Simulation summary

Q: What does r2SCAN+rVV10 give for the band of the Hf-O stretch of O bonded to Hf (one mode per cell) at the reacting site after the step O-HfCl3* + O → O-HfOCl2* + Cl (earlier: HfCl4 binds at O-H and loses Cl as HCl) on α-cristobalite SiO2(101) with a single-silanol density of 4.9 nm⁻² (computational cell 1.6 nm² in area) (remark: the product may have lower forms)?
A: The average length of the stretching bonds is 1.977 Å and the Cartesian IFC between the bonded atoms in the bond direction is 17.4 eV/Å².

Q: What does PBEsol ΔSCF on r2SCAN+rVV10 geometries give for a C atom (in CO; bonded to O, and to Co of the surface; one of 2 alike) of the adsorbed product of the step Co(C5H5)(CO)* → Co(C5H5)* + CO* (earlier: CoCp(CO)2 dissociates at its bond to CO) on adsorbate-free Co(0001) (θ = 1.19 nm⁻²) (remark: not checked against measurements; the product may have lower forms)?
A: The C 1s binding energy shift vs. C bound to O and Co in gaseous CpCo(CO)2 (adsorbate-free surface's work function added) is -1.95 eV.

Task: estimate the HSE06 hybrid DFT result for N_O near the SiO2/Si3N4 interface (within a-SiO2, 0.3 Å beyond interface 2, first shell of 2 Si) (remark: one site in one model; one charge is only metastable; this method missed its lab check).
Answer: defect level (+1/0) above EV of a-Si3N4 -1.12 eV, (+1/0) charge transition level below the CBM of amorphous Si3N4 5.56 eV, defect level (+1/0) above EV of a-SiO2 1.21 eV and (+1/0) charge transition level below the CBM of amorphous SiO2 6.26 eV

Q: What does ωB97X-D3(BJ) give for the pre-reactive complex for the silylation reaction InF3 + Si2Cl6 → In(SiCl3)F2 + SiCl3F in the gas phase (spin-zero state)?
A: The Si-F internuclear distance for the bond formed in going from reactants to products is 2.76 Å and the MBO(Si–F) for the bond formed during the reaction is 0.06.